Simulation summary

PBEsol run on MgY2NiAg [Cmmm] (remark: doubtful) finished: density of states within about 0.2 eV of the Fermi level = 0.695 states/eV per atom
PBEsol run on HfZrTiN3 [P3m1, No. 156], -1% uniaxial deformation along [0001] finished: lattice constant a = 3.147 Å, lattice constant c = 7.559 Å, density = 9.208 g/cm³, mean distance to the nearest neighbour = 2.189 Å, shortest distance from Zr to its first shell of neighbours = 2.240 Å, longest distance from Zr to its first shell of neighbours = 2.278 Å